According to DFT (r2SCAN), AgMg₂ScS₄ in P2/m has a total magnetic moment per atom of 0.00 Bohr magnetons per atom.
At the hybrid DFT (HSE06) level, KAl3GeSb2 in Pnnm shows a total magnetic moment per atom of 0.00 Bohr magnetons per atom.